crystal & symmetry & method & bulk elastic modulus [GPa] \\
\hline
YHfAs & #129 & HSE06 & 102 \\